DFT results

orthorhombic Hf0.5Zr0.5O2 capacitor with TiN(111) electrodes, La on Zr's site (2.5 Å into the orthorhombic Hf0.5Zr0.5O2 from the electrode's outer plane that the polarization points towards; nearest its centre are La at 0.0 Å, O at 2.3 Å and O at 2.4 Å) in a stack by PBEsol on r2SCAN geometries (remark: atoms' shifts narrowly missed their lab check; one small model of the interface; the stack's own moments are left out) -> defect-induced initial-state O 1s CLS of a single atom at 3.0 Å from the centre of the defect 0.10 eV, defect-induced initial-state Ti 2p CLS of a single atom at 3.3 Å from the centre of the defect -0.08 eV, change in Hf 4f binding energy on introducing the defect (initial-state model, single atom, lower in value of 2 kinds of site 3.5 Å from the defect centre) -0.12 eV, initial-state Hf 4f core-electron binding energy shift (ΔCEBE) induced by the defect on one atom lying 3.5 Å from its centre, the higher in value of 2 classes at that radius -0.05 eV, change in Hf 4f binding energy on introducing the defect (initial-state model, single atom, lower in value of 2 kinds of site 3.6 Å from the defect centre) -0.16 eV, initial-state Hf 4f core-electron binding energy shift (ΔCEBE) induced by the defect on one atom lying 3.6 Å from its centre, the higher in value of 2 classes at that radius -0.06 eV
HfO2/SiO2 bilayer on (001)-oriented Si0.75Ge0.25 epitaxially strained to the Si lattice, Si vacancy (charge 0; 1.7 Å into the Si0.75Ge0.25 from the Si0.75Ge0.25/SiO2 interface at the channel's upper face; nearest its centre are O at 1.2 Å, Si at 2.1 Å and Ge at 2.2 Å) in a stack by PBEsol on HSE06 geometries (remark: atoms' shifts narrowly missed their lab check; one small model of the interface; the alloy is an ordered stand-in; atoms move off their sites) -> defect-induced initial-state O 1s CLS of a single atom at 1.2 Å from the centre of the defect 0.19 eV, defect-induced initial-state Si 2p CLS of a single atom at 2.1 Å from the centre of the defect 0.63 eV, defect-induced initial-state Ge 2p CLS of a single atom at 2.2 Å from the centre of the defect 0.12 eV, defect-induced initial-state Si 2p CLS of a single atom at 2.2 Å from the centre of the defect 0.34 eV, defect-induced initial-state Si 2p CLS of a single atom at 2.3 Å from the centre of the defect 0.49 eV, defect-induced O 1s BE shift without final-state effects (mean of 2 atoms 3.3 Å from the defect center) -0.04 eV
HfO2/SiO2 on a (001)-oriented silicon substrate, interstitial H (charge -1; 0.9 Å into the Si from the Si/SiO2 interface at the channel's upper face; nearest its centre are H at 0.0 Å, Si at 1.6 Å and O at 2.3 Å) in a stack by PBEsol on HSE06 geometries (remark: atoms' shifts narrowly missed their lab check; one small model of the interface) -> defect-induced initial-state O 1s CLS of a single atom at 3.7 Å from the centre of the defect -0.28 eV, defect-induced initial-state Si 2p CLS of a single atom at 3.9 Å from the centre of the defect -0.29 eV, defect-induced initial-state O 1s CLS of a single atom at 3.9 Å from the centre of the defect -0.35 eV
m-HfO2(001) on a-SiO2, O vacancy (charge -2; 3.4 Å into the monoclinic HfO2 from the interface; nearest its centre are Hf at 1.8 Å, Hf at 2.0 Å and Hf at 2.1 Å) in a stack by PBEsol on HSE06 geometries (remark: atoms' shifts narrowly missed their lab check; one small model of the interface) -> change in O 1s binding energy on introducing the defect (initial-state model, single atom, lower in value of 2 kinds of site 3.5 Å from the defect centre) -0.48 eV, initial-state O 1s core-electron binding energy shift (ΔCEBE) induced by the defect on one atom lying 3.5 Å from its centre, the higher in value of 2 classes at that radius -0.39 eV, defect-induced initial-state Hf 4f CLS of a single atom at 3.6 Å from the centre of the defect -0.46 eV
(100)-oriented orthorhombic Hf0.5Zr0.5O2 on amorphous SiO2, O vacancy with added 2 H (charge +2; 0.7 Å into the amorphous SiO2 from the interface; nearest its centre are Si at 1.0 Å, O at 1.2 Å and H at 1.6 Å) in a stack by PBEsol on HSE06 geometries (remark: atoms' shifts narrowly missed their lab check; one small model of the interface; the alloy is an ordered stand-in; includes a wider rearrangement of the stack) -> defect-induced initial-state O 1s CLS of a single atom at 3.9 Å from the centre of the defect 0.66 eV, defect-induced initial-state O 1s CLS of a single atom at 4.1 Å from the centre of the defect 0.94 eV, defect-induced initial-state O 1s CLS of a single atom at 4.3 Å from the centre of the defect 0.45 eV, defect-induced initial-state O 1s CLS of a single atom at 4.4 Å from the centre of the defect 0.97 eV, defect-induced initial-state Si 2p CLS of a single atom at 4.6 Å from the centre of the defect 0.73 eV, defect-induced initial-state Si 2p CLS of a single atom at 4.9 Å from the centre of the defect 0.66 eV
amorphous SiO2 on amorphous InGaZnO4, Ga vacancy with added 2 H (charge +1; 2.1 Å into the amorphous InGaZnO4 from the interface; nearest its centre are H at 1.0 Å, H at 1.2 Å and O at 1.7 Å) in a stack by PBEsol on HSE06 geometries (remark: atoms' shifts narrowly missed their lab check; one small model of the interface; includes a wider rearrangement of the stack; an unsure alignment; atoms move off their sites) -> defect-induced initial-state O 1s CLS of a single atom at 3.6 Å from the centre of the defect 0.32 eV, defect-induced initial-state Zn 2p CLS of a single atom at 3.6 Å from the centre of the defect 0.35 eV, defect-induced initial-state Ga 2p CLS of a single atom at 3.6 Å from the centre of the defect 0.09 eV, change in In 3d binding energy on introducing the defect (initial-state model, single atom, lower in value of 2 kinds of site 3.7 Å from the defect centre) 0.03 eV, initial-state In 3d core-electron binding energy shift (ΔCEBE) induced by the defect on one atom lying 3.7 Å from its centre, the higher in value of 2 classes at that radius 0.59 eV, defect-induced initial-state O 1s CLS of a single atom at 3.8 Å from the centre of the defect -0.33 eV
TaN(001)/a-HfO2/TaN(001) (+4.8 O/nm²), Al on Ta's site (in the electrode's outer plane; nearest its centre are Al at 0.0 Å, O at 1.8 Å and N at 1.9 Å) in a stack by PBEsol on r2SCAN geometries (remark: atoms' shifts narrowly missed their lab check; one small model of the interface; the stack has a lower, rebuilt form) -> defect-induced initial-state O 1s CLS of a single atom at 1.8 Å from the centre of the defect -0.37 eV, defect-induced initial-state N 1s CLS of a single atom at 1.9 Å from the centre of the defect -0.58 eV, defect-induced initial-state N 1s CLS of a single atom at 2.0 Å from the centre of the defect -0.44 eV, defect-induced initial-state N 1s CLS of a single atom at 2.1 Å from the centre of the defect -0.30 eV, defect-induced initial-state N 1s CLS of a single atom at 2.2 Å from the centre of the defect -0.39 eV, defect-induced initial-state N 1s CLS of a single atom at 2.7 Å from the centre of the defect -0.23 eV
SiO2 on 4H-SiC(1-100), interstitial H (charge +1; 1.3 Å into the amorphous SiO2 from the interface; nearest its centre are H at 0.0 Å, O at 1.0 Å and O at 1.6 Å) in a stack by PBEsol on HSE06 geometries (remark: atoms' shifts narrowly missed their lab check; one small model of the interface) -> defect-induced initial-state O 1s CLS of a single atom at 1.0 Å from the centre of the defect 2.94 eV, defect-induced initial-state O 1s CLS of a single atom at 1.6 Å from the centre of the defect 1.43 eV, defect-induced initial-state C 1s CLS of a single atom at 2.1 Å from the centre of the defect 1.08 eV, defect-induced initial-state Si 2p CLS of a single atom at 2.3 Å from the centre of the defect 1.33 eV, defect-induced initial-state Si 2p CLS of a single atom at 2.5 Å from the centre of the defect 0.94 eV, defect-induced initial-state O 1s CLS of a single atom at 2.5 Å from the centre of the defect 1.08 eV